[r2SCAN] Sc4GeAs3 (space group Pm-3m, cubic): mean Bader basin volume (Sc) = 11.3 Å³, mean Bader basin volume (Ge) = 29.9 Å³, mean Bader basin volume (As) = 30.1 Å³
[r2SCAN+rVV10] C3H9Cl2N5 (space group P-1, triclinic): calculated least direct gap = 4.20 eV
[r2SCAN] PtNi3Fe2 (space group C2/m, monoclinic): mean Bader basin volume (Fe) = 10.1 Å³, mean Bader basin volume (Ni) = 11.2 Å³, mean Bader basin volume (Pt) = 17.8 Å³
[r2SCAN] Y4Pd15In (space group P4/mmm): volume = 16.9 Å³ per atom
[r2SCAN] SnRh3La2Ge4 (space group P-4m2, tetragonal), recoil-free γ-ray resonance absorption by tin-119: isomer shift against CaSnO3 or SnO2 (Sn) = 1.72 mm/s, quadrupole splitting (Sn) = 0.91 mm/s, field gradient Vzz (Sn) = -11.0 ×10²¹ V/m², field gradient's asymmetry (Sn) = 0.00
[r2SCAN] InPt4Eu (space group F-43m, cubic): states at the Fermi level per eV per atom of its element (Eu 5d) = 0.10, states at the Fermi level per eV per atom of its element (Eu 4f) = 1.61, states at the Fermi level per eV per atom of its element (Pt 5d) = 0.34, states at the Fermi level per eV per atom of its element (In 5s) = 0.053, states at the Fermi level per eV per atom of its element (In 5p) = 0.13
[r2SCAN] AlGaCo2 (space group P4/mmm, tetragonal): volume = 11.5 Å³ per atom
[r2SCAN+rVV10] Ti2PTe2 (space group R-3m, rhombohedral): bulk modulus = 45 GPa
[r2SCAN] KCoZrS3 (space group P21/m): volume = 22.4 Å³ per atom
[r2SCAN] Ga3Zn2Ni7 (space group Fmmm, orthorhombic): volume = 11.5 Å³ per atom
[r2SCAN] MnNb2Ti4 (space group C2/m, monoclinic): nearest neighbours (Ti–Mn) = 2.61 Å, nearest neighbours (Nb–Mn) = 2.62 Å, nearest neighbours (Ti–Ti) = 2.79 Å
[r2SCAN+rVV10] C5H6N2O4 (space group C2/c): calculated least direct gap slope with log volume = 0.39 eV, hydrostatic bulk modulus = 14.9 GPa